[GGA-PBEsol] VTaS5 (space group I4mm, tetragonal): formation energy = -0.4 eV/atom